First-principles data

1. K3AsSe3 (210) (P213, no. 198): r2SCAN+rVV10 surface energy 0.3 J/m2
2. Ag2GaBSe4 (I-4, no. 82): HSE06 complexity factor of the electrons in HSE06 0.9, electron mass in HSE06, in the lightest direction 0.15 mₑ, electron mass in HSE06, in the heaviest direction 0.15 mₑ, least vertical distance from the electrons' band to the next, near its edge, in HSE06 0.94 eV, assured complexity factor of the electrons in HSE06 0.9, assured density-of-states mass of the electrons in HSE06 0.15 mₑ
3. La2Hg3 (I4/mmm, no. 139): r²SCAN (remark: the magnetic order is undecided) largest atomic moment 0.07 μB, magnetisation 0.02 T, size of the spin polarisation at Fermi level 2 %
4. SrIr6B4 (P6/mmm, no. 191): r²SCAN volume 14 Å³/atom
5. Ti3Si (310) (P42/n, no. 86): PBEsol work function 3.7 eV
6. Li3Ni4TiO8 (C2/m, no. 12): r²SCAN volume 9 Å³/atom
7. Er2Ni2Sn (P4/mbm, no. 127): anisotropic Eliashberg theory in r2SCAN superconducting temperature by anisotropic Eliashberg theory in r2SCAN 0.2 K
8. BaAgIn4 (Cmcm, no. 63): r²SCAN resistivity at 300 K of a square wire 8 nm wide in r2SCAN, with any correction for spin-orbit coupling 52.7 μΩ cm, Drude lifetime of the electrons at 300 K 6.69 fs, phonon-limited resistivity at 77 K by Ziman's formula in r2SCAN, with any correction for spin-orbit coupling 8.98 μΩ cm, plasma energy in r2SCAN 4.35 eV, rise of the phonon-limited resistivity with temperature at 300 K in r2SCAN, with any correction for spin-orbit coupling 0.338 % per K, ratio of the highest to the lowest resistivity by direction in r2SCAN, with any correction for spin-orbit coupling 1.43
9. NaErTi2O6 (Pmc21): r2SCAN+rVV10 (remark: without LO-TO splitting) top optical phonon 825 cm-1
10. RaCo2(PO4)2 (P-3, no. 147): r2SCAN+U largest atomic moment 2.50 μB, magnetisation 0.00 T, lead of parallel spins over the best other order -2 meV per magnetic atom
11. ScCu4Si2 (P42/mnm, no. 136): Meep, on r2SCAN wire-grid extinction ratio at 365 nm 27.3 dB, wire-grid transmittance at 365 nm 65 %
12. Na3TlFe2O6 (C2/m, no. 12): r2SCAN+U volume 12 Å³/atom
13. scheelite-type AgReO4: G0W0 with spin-orbit coupling calculated band gap 3.8 eV
14. SrLaEuNbO6 (11-2) (P-1, no. 2): r²SCAN surface energy 0.9 J/m2
15. Y2AsBr2 (R-3m, no. 166): r²SCAN net moment 0.0 μB/atom
16. Mg3ZnO4 (Pmn21, no. 31): r2SCAN+rVV10 net moment 0.0 μB/atom
17. La5IrS4 (310) (I4/m, no. 87): r²SCAN work function 2.5 eV
18. Y2Zr2N3 (R-3m), (01-15) surface: PBEsol work function 2.9 eV
19. LiCu4FeO8 (F-43m): r2SCAN+U density 5.31 g/cm³, energy above competing phases 58 meV/atom
20. Ca3GaN3 (P63/m), (0001) surface: r²SCAN ionization energy 4.1 eV
21. TiNbTc2 (Fm-3m, no. 225): r²SCAN phonon-limited resistivity at 300 K along the best direction in r2SCAN, with any correction for spin-orbit coupling 10.10 μΩ cm
22. Li7NbO6 (R3, no. 146): r2SCANh net moment 0.0 μB/atom
23. Ti2VO4 (Fdd2), temperature: 300: Boltzmann equation in the hybrid HSE06 mean width of the phonons, as a share of their frequency, at 300 K by the Boltzmann equation in HSE06 1.40 %, share of the lattice thermal conductivity that is tunnelling between modes at 300 K by the Boltzmann equation in HSE06 5.00 %
24. Y5Ge3 (P63/mcm, no. 193): r²SCAN resistivity at 300 K of a square wire 8 nm wide in r2SCAN, with any correction for spin-orbit coupling 146.4 μΩ cm, Drude lifetime of the electrons at 300 K 14.6 fs, phonon-limited resistivity at 77 K by Ziman's formula in r2SCAN, with any correction for spin-orbit coupling 21.91 μΩ cm, plasma energy in r2SCAN 1.65 eV, rise of the phonon-limited resistivity with temperature at 300 K in r2SCAN, with any correction for spin-orbit coupling 0.354 % per K, ratio of the highest to the lowest resistivity by direction in r2SCAN, with any correction for spin-orbit coupling 1.05